- gaseous SiMe3(NHMe), name: trimethyl(methylamino)silane: ωB97M-V without VV10//ωB97X-D3(BJ) magnitude of the dipole moment 0.59 D
- gaseous ZnCl(hfac), hfac: hexafluoroacetylacetonato: PBE0-D3(BJ) magnitude of the dipole moment 2.72 D, ε_HOMO -8.63 eV, computed HOMO–LUMO gap 5.18 eV, ZPE correction to the electronic energy 180.5 kJ/mol, standard-state entropy at 298 K 514 J/(mol K), harmonic wavenumber of the most intense infrared absorption 1209 cm⁻¹